Compound  Symmetry  Case  Functional  Result
SnRhSc<sub>2</sub>  P4/mmm, no. 123  -  PBEsol+DMFT  largest lasting moment of a d shell in the paramagnet 0.049 μB; largest instantaneous moment of a d shell 1.190 μB; mass enhancement of the quasiparticles 1.034
Co<sub>3</sub>W  I4/mmm, no. 139  -  PBEsol+DMFT  largest lasting moment of a d shell in the paramagnet 0.449 μB; largest instantaneous moment of a d shell 1.496 μB; mass enhancement of the quasiparticles 1.591
Cu3Au-type SnPd<sub>3</sub>  -  -  PBEsol+DMFT  largest lasting moment of a d shell in the paramagnet 0.000 μB; largest instantaneous moment of a d shell 0.673 μB; mass enhancement of the quasiparticles 1.027
dimanganese nitride  P6<sub>3</sub>/mmc, no. 194  (0001) biaxial strain, ε = +3.6%  PBEsol+DMFT  largest lasting moment of a d shell in the paramagnet 0.503 μB; largest instantaneous moment of a d shell 2.110 μB; mass enhancement of the quasiparticles 1.645
Cu<sub>3</sub>Ni  Pmmm, no. 47  -  PBEsol+DMFT  largest lasting moment of a d shell in the paramagnet 0.178 μB; largest instantaneous moment of a d shell 0.975 μB; mass enhancement of the quasiparticles 1.427
V3Cr2W7  Immm  -  PBEsol+DMFT  largest lasting moment of a d shell in the paramagnet 0.096 μB; largest instantaneous moment of a d shell 1.861 μB; mass enhancement of the quasiparticles 1.107
IrNi2InB  P4/mmm  -  PBEsol+DMFT  largest lasting moment of a d shell in the paramagnet 0.087 μB; largest instantaneous moment of a d shell 0.998 μB; mass enhancement of the quasiparticles 1.229
ZnAuNb  Cmcm, no. 63  -  PBEsol+DMFT  largest lasting moment of a d shell in the paramagnet 0.287 μB; largest instantaneous moment of a d shell 1.840 μB; mass enhancement of the quasiparticles 1.199
Ba2CrSbO6  Fm-3m  +1.5% biaxial strain in the (111) plane, other dimensions held  PBEsol+DMFT  largest lasting moment of a d shell in the paramagnet 2.957 μB; largest instantaneous moment of a d shell 3.086 μB
SnCo<sub>2</sub>Ge<sub>2</sub>  P-3m1, no. 164  -  PBEsol+DMFT  largest lasting moment of a d shell in the paramagnet 0.135 μB; largest instantaneous moment of a d shell 1.346 μB; mass enhancement of the quasiparticles 1.300
NbZnF<sub>6</sub>  P312, no. 149  P = 10 GPa  PBEsol+DMFT  largest lasting moment of a d shell in the paramagnet 0.932 μB; largest instantaneous moment of a d shell 1.334 μB
SnNi<sub>2</sub>Ba<sub>2</sub>SbGe<sub>4</sub>  Amm2, no. 38  constrained to the Ba<sub>2</sub>Pt<sub>2</sub>SnSbGe<sub>4</sub> lattice  PBEsol+DMFT  largest lasting moment of a d shell in the paramagnet 0.048 μB; largest instantaneous moment of a d shell 0.979 μB; mass enhancement of the quasiparticles 1.105
Co<sub>3</sub>SnGe<sub>2</sub>  P6/mmm, no. 191  -  PBEsol+DMFT  largest lasting moment of a d shell in the paramagnet 0.091 μB; largest instantaneous moment of a d shell 1.365 μB; mass enhancement of the quasiparticles 1.264
MnPb2  I4/mcm  +1.5% shear strain between [110] and [001]  PBEsol+DMFT  largest lasting moment of a d shell in the paramagnet 3.616 μB; largest instantaneous moment of a d shell 3.735 μB
TaRh  Cmcm  -  PBEsol+DMFT  largest lasting moment of a d shell in the paramagnet 0.027 μB; largest instantaneous moment of a d shell 1.250 μB; mass enhancement of the quasiparticles 1.030
AlTi<sub>2</sub>N MAX phase  -  uniaxial [1-100] strain of -2%  PBEsol+DMFT  largest lasting moment of a d shell in the paramagnet 0.109 μB; largest instantaneous moment of a d shell 1.552 μB; mass enhancement of the quasiparticles 1.160
ZnNiLa<sub>2</sub>  Amm2, no. 38  -  PBEsol+DMFT  largest lasting moment of a d shell in the paramagnet 0.044 μB; largest instantaneous moment of a d shell 1.009 μB; mass enhancement of the quasiparticles 1.058
VHfGe<sub>4</sub>  C2/m, no. 12  -  PBEsol+DMFT  largest lasting moment of a d shell in the paramagnet 0.257 μB; largest instantaneous moment of a d shell 1.911 μB; mass enhancement of the quasiparticles 1.138
Ni<sub>3</sub>MnS<sub>4</sub>  P-43m, no. 215  -  PBEsol+DMFT  largest lasting moment of a d shell in the paramagnet 0.130 μB; largest instantaneous moment of a d shell 1.992 μB; mass enhancement of the quasiparticles 1.349
PtNiF<sub>6</sub>  R-3, no. 148  (10-10) biaxial strain, ε = +1.5%  PBEsol+DMFT  largest lasting moment of a d shell in the paramagnet 1.918 μB; largest instantaneous moment of a d shell 1.942 μB
MnFeNi  Imm2  -  PBEsol+DMFT  largest lasting moment of a d shell in the paramagnet 1.215 μB; largest instantaneous moment of a d shell 2.414 μB; mass enhancement of the quasiparticles 2.325
Ga<sub>3</sub>Co<sub>2</sub>Ir  P4/mmm, no. 123  -  PBEsol+DMFT  largest lasting moment of a d shell in the paramagnet 0.270 μB; largest instantaneous moment of a d shell 1.383 μB; mass enhancement of the quasiparticles 1.527
W5Mo3  Im-3m  on the lattice of Ta5Mo3  PBEsol+DMFT  largest lasting moment of a d shell in the paramagnet 0.052 μB; largest instantaneous moment of a d shell 1.726 μB; mass enhancement of the quasiparticles 1.049
InWV<sub>2</sub>  P4/mmm, no. 123  -  PBEsol+DMFT  largest lasting moment of a d shell in the paramagnet 0.349 μB; largest instantaneous moment of a d shell 1.904 μB; mass enhancement of the quasiparticles 1.359
TiSeTe  P-3m1  -  PBEsol+DMFT  largest lasting moment of a d shell in the paramagnet 0.110 μB; largest instantaneous moment of a d shell 1.550 μB; mass enhancement of the quasiparticles 1.144
Al<sub>3</sub>Co<sub>4</sub>Fe  P4/mmm, no. 123  -  PBEsol+DMFT  largest lasting moment of a d shell in the paramagnet 2.518 μB; largest instantaneous moment of a d shell 2.746 μB
Pt<sub>6</sub>TiAl  P4/mmm, no. 123  -  PBEsol+DMFT  largest lasting moment of a d shell in the paramagnet 0.000 μB; largest instantaneous moment of a d shell 1.549 μB; mass enhancement of the quasiparticles 1.007
Mn<sub>2</sub>SrAs<sub>2</sub>  P-3m1, no. 164  constrained to the SrMn<sub>2</sub>P<sub>2</sub> lattice  PBEsol+DMFT  largest lasting moment of a d shell in the paramagnet 2.238 μB; largest instantaneous moment of a d shell 2.807 μB
TiTaNiAu  P4mm  -  PBEsol+DMFT  largest lasting moment of a d shell in the paramagnet 0.063 μB; largest instantaneous moment of a d shell 1.617 μB; mass enhancement of the quasiparticles 1.112
Ag<sub>3</sub>CrS<sub>4</sub>  P-43m, no. 215  -  PBEsol+DMFT  largest lasting moment of a d shell in the paramagnet 1.462 μB; largest instantaneous moment of a d shell 2.284 μB; mass enhancement of the quasiparticles 2.266
AlCo<sub>2</sub>La<sub>2</sub>Si  P4mm, no. 99  -  PBEsol+DMFT  largest lasting moment of a d shell in the paramagnet 0.171 μB; largest instantaneous moment of a d shell 1.411 μB; mass enhancement of the quasiparticles 1.189
ordered W<sub>0.5</sub>Mo<sub>0.5</sub>Te<sub>0.5</sub>SSe<sub>0.5</sub>  Pm, no. 6  -  PBEsol+DMFT  largest lasting moment of a d shell in the paramagnet 0.056 μB; largest instantaneous moment of a d shell 1.754 μB